| Compound | System | Theory | Remark | Result |
|---|---|---|---|---|
| substitutional Al on the Hf site at the 90° head-to-tail (011) domain wall of orthorhombic Pca2_1 HfO2 | twin variants related by b↔c under (a,c,b), charge q = -1, defect site (0.5, 0.5, 0) referred to the nonpolar parent cell, one defect for every 74 Å² of wall | HSE06 on r2SCAN+rVV10 geometries | not checked against measurements; the two domains differ here, though by symmetry they shouldn't; the periodic cell distorts the wall's potential step; the wall slides freely from some places; the wall is held partway through a step, so it depends on the defects' spacing; uncorrected for its images' field, which can attract the wall | binding energy of the defect to the domain wall, positive for attraction 0.231 eV |
| O-site vacancy defect within a 180° ferroelectric domain wall lying in the (100) plane of tetragonal PbTiO3 | SrTiO3-clamped a and b axes, net charge +2 on the defect, crystal coordinates (0.5, 0.5, 0) in the non-polar parent cell, defect density on the wall 1 per 65 Å² | r2SCAN+rVV10 | not checked against measurements; the defect partly reverses its neighbours; uncorrected for its images' field, which can attract the wall | binding energy of the defect to the domain wall, positive for attraction 0.246 eV; unsigned energy difference of the defect between the two domains 0.002 eV |
| O vacancy at the 180° domain wall on (010) in polar orthorhombic (Pca2₁) Hf0.5Zr0.5O2 | with the tetragonal pattern reversed and the polar layers in register, which is locally Pbca, cations ordered in planes that alternate along c, at +1% biaxial strain across the polar axis, charge +2, defect at (0.25, 0.25, 0.25) of the non-polar parent's cell, 4-fold O site, one defect per 53 Å² of wall | r2SCAN on r2SCAN+rVV10 geometries | not checked against measurements; uncorrected for its images' field, which can attract the wall | binding energy of the defect to the domain wall, positive for attraction 0.003 eV; unsigned energy difference of the defect between the two domains 0.078 eV |
| a vacancy of Ga at the 180° domain wall on (21-30) in wurtzite GaN | an IDB* with a kink every 2½ cells, whose step moves those kinks, charge -3, one defect per 87 Å² of wall | LDA on r2SCAN+rVV10 geometries | not checked against measurements; uncorrected for its images' field, which can attract the wall | binding energy of the defect to the domain wall, positive for attraction 0.608 eV; unsigned energy difference of the defect between the two domains 0.000 eV |